Simulation summary

- paralammerite (Cu3(AsO4)2): DFT-r2SCAN formation energy -1.1 eV/atom
- Sc2AsS [#194]: DFT-r2SCAN formation energy -1.8 eV/atom
- HfCrCo4 [#216]: DFT-r2SCAN formation energy -0.1 eV/atom
- Sr2PdP2 [C2/m]: DFT-r2SCAN formation energy -1.1 eV/atom
- Ti5Nb2Mo2 [#12]: DFT-r2SCAN formation energy 0.0 eV/atom
- NbNi7As2 [#139]: DFT-r2SCAN formation energy -0.2 eV/atom
- PdPt [#59]: DFT-r2SCAN formation energy 0.0 eV/atom
- Rb2SiOS2 [C2/m]: r²SCAN+rVV10 formation energy -1.8 eV/atom
- MoRhIr2 [#40]: DFT-r2SCAN formation energy -0.3 eV/atom
- C20H22CuO4 [#2]: r²SCAN+rVV10 formation energy -0.2 eV/atom
- K2Pu2TiS6 [#12]: r²SCAN+rVV10 formation energy -1.8 eV/atom
- C6H8Br2O2S [#2]: r²SCAN+rVV10 formation energy -0.2 eV/atom
- NaBa4P3O [#140]: r²SCAN+rVV10 formation energy -1.5 eV/atom
- Cs2LiAg3F12 [#148]: DFT-r2SCAN formation energy -1.9 eV/atom
- CsNpSiS4 [#2]: r²SCAN+rVV10 formation energy -1.6 eV/atom
- CsCl-type FeRh: DFT-r2SCAN formation energy -0.2 eV/atom
- LaYCo10 [#47]: DFT-r2SCAN formation energy 0.0 eV/atom
- BaNbAsO6 [#149]: DFT-r2SCAN formation energy -2.5 eV/atom
- FePd3Cu2 [#65]: DFT-r2SCAN formation energy -0.2 eV/atom
- K2ZrGe2O7 [#15]: DFT-r2SCAN formation energy -2.4 eV/atom
- half-Heusler NiZnSb: DFT-r2SCAN formation energy -0.2 eV/atom
- RbNaTe [P4/nmm]: r²SCAN+rVV10 formation energy -1.2 eV/atom
- Sr2LaPaS6 [R3]: r²SCAN+rVV10 formation energy -2.2 eV/atom
- CuTi4S8 [#166]: DFT-r2SCAN formation energy -1.4 eV/atom